Compound & Symmetry & Theory & Remark & Result \\
\hline
ZnInAlSe3Te & P1 & WC & - & directionally averaged hole effective mass (harmonic mean) 0.266 m_0 \\
Cu2ScAlS4 & I-42m & r²SCAN & doubtful & directionally averaged hole effective mass (harmonic mean) 1.444 m_0 \\
GaInO8V2 & C2/m & r²SCAN & doubtful & directionally averaged hole effective mass (harmonic mean) 1.925 m_0 \\
CdMg4O6Zn & P-3m1 & vdW-DF3-opt2 & - & directionally averaged hole effective mass (harmonic mean) 1.222 m_0 \\
S2Se2Sr5Te & Cm & r2SCAN+D4 & - & directionally averaged hole effective mass (harmonic mean) 0.505 m_0 \\
AlBiCa2O6 & I4/m & GGA-PBEsol & doubtful & directionally averaged hole effective mass (harmonic mean) 1.882 m_0 \\
AgGaSTe & I212121 & LDA & doubtful & directionally averaged hole effective mass (harmonic mean) 0.569 m_0 \\
BeZnS2 & Pmc21 & PBEsol+U & - & directionally averaged hole effective mass (harmonic mean) 0.601 m_0 \\
sodium tetraselenophosphate & Pmn21 & vdW-DF3-opt1 & doubtful & directionally averaged hole effective mass (harmonic mean) 2.160 m_0 \\
YTlGeI6 & P312 & GGA-PBEsol & - & directionally averaged hole effective mass (harmonic mean) 2.291 m_0; G_H 5.67 GPa; E_VRH 15.10 GPa; c11 28.70 GPa; c12 15.62 GPa \\
Ag2ScInBr6 & R3 & GGA-PBEsol & - & directionally averaged hole effective mass (harmonic mean) 1.094 m_0; G_H 6.44 GPa; E_VRH 18.01 GPa; c11 38.05 GPa; c12 24.89 GPa \\
Mo3S2Se3Te & Cm & GFN1-xTB (tight binding) & doubtful: it relaxed to a cell whose proportions differ from the given one's by over 8% & directionally averaged hole effective mass (harmonic mean) 1.118 m_0; G_H 37.55 GPa; E_VRH 92.67 GPa; maximum zone-centre phonon frequency ω_max of the modelled cell 356.9 cm-1; Voigt-Reuss-Hill Poisson ratio ν_VRH 0.234 \\
MgCd3Te3Se & Pm & r²SCAN & - & directionally averaged hole effective mass (harmonic mean) 0.345 m_0; maximum zone-centre phonon frequency ω_max of the modelled cell 259.9 cm-1 \\
CuCd2AlSe4 & I-42m & GGA-PBEsol & - & directionally averaged hole effective mass (harmonic mean) 0.405 m_0; G_H 20.58 GPa; E_VRH 55.49 GPa; c11 76.91 GPa; c12 51.24 GPa \\
MgSSe4TeZn5 & Cm & r²SCAN & - & directionally averaged hole effective mass (harmonic mean) 0.480 m_0; maximum zone-centre phonon frequency ω_max of the modelled cell 360.2 cm-1; mixing energy relative to MgZn5S2Se4 and MgZn5Te2Se4 in the Cm structure 20.17 meV per atom \\
distrontium germanide & Fm-3m & MGGAC & - & directionally averaged hole effective mass (harmonic mean) 0.733 m_0 \\
CaS2Sr & R-3m & vdW-DF-cx & - & directionally averaged hole effective mass (harmonic mean) 0.487 m_0 \\
Br2ClHRb4 & P2/m & SOGGA & doubtful & directionally averaged hole effective mass (harmonic mean) 4.003 m_0 \\
YScInN3 & Imm2 & mTASK & doubtful & directionally averaged hole effective mass (harmonic mean) 0.607 m_0 \\
Pb2SSe2Sn & I4mm & TASK & - & directionally averaged hole effective mass (harmonic mean) 0.189 m_0 \\
As3B6PSb2 & P3m1 & GAM & - & directionally averaged hole effective mass (harmonic mean) 0.328 m_0 \\
Cs2HISe & P21/m & TASK & doubtful & directionally averaged hole effective mass (harmonic mean) 3.732 m_0 \\
Be2CdCsO4Rb & Cm & r²SCAN & doubtful & directionally averaged hole effective mass (harmonic mean) 2.706 m_0 \\
Br6HfIn2 & C2/m & r²SCAN & - & directionally averaged hole effective mass (harmonic mean) 1.459 m_0 \\
LiNbPtZn & F-43m & WC & - & directionally averaged hole effective mass (harmonic mean) 0.215 m_0 \\
NbO10V3 & Pm & rVV10 & - & directionally averaged hole effective mass (harmonic mean) 2.693 m_0; maximum zone-centre phonon frequency ω_max of the modelled cell 1040 cm-1 \\
Ga2MgSe3Te & P1 & r²SCAN & - & directionally averaged hole effective mass (harmonic mean) 0.441 m_0; G_H 19.68 GPa; E_VRH 49.89 GPa; maximum zone-centre phonon frequency ω_max of the modelled cell 277.9 cm-1; mixing energy relative to MgGa2Te4 and MgGa2Se4 in the I-4 structure 10.13 meV per atom; Voigt-Reuss-Hill Poisson ratio ν_VRH 0.267 \\
K2HgTe & Fm-3m & LDA & - & directionally averaged hole effective mass (harmonic mean) 0.392 m_0 \\
S3Sc2SeZn & Cm & r²SCAN & - & directionally averaged hole effective mass (harmonic mean) 2.465 m_0 \\
MgZn3Se2Te2 & P3m1 & r²SCAN & - & directionally averaged hole effective mass (harmonic mean) 0.349 m_0 \\
CuSScSe & C2/m & HISS & - & directionally averaged hole effective mass (harmonic mean) 0.369 m_0 \\
LaNaTe2 & P-3m1 & AM05 & - & directionally averaged hole effective mass (harmonic mean) 0.447 m_0 \\